formula, symmetry, case, functional, frequency of the most intense IR-active phonon from 50 to 70 cm⁻¹ [cm⁻¹], IR intensity of the strongest mode between 50 and 70 cm⁻¹ [km/mol per formula unit], total IR intensity per unit volume between 50 and 70 cm⁻¹ [km/mol per Å³], relative contribution of the most intense infrared peak in the range 50–70 cm⁻¹ to the total intensity of the whole spectrum [%], frequency of the highest optical mode at q = 0 neglecting LO–TO splitting [cm⁻¹]
W4K2O13, "P6, hexagonal", window: 50 70, DFT-LDA, 65, 281, 2.11, 1, 993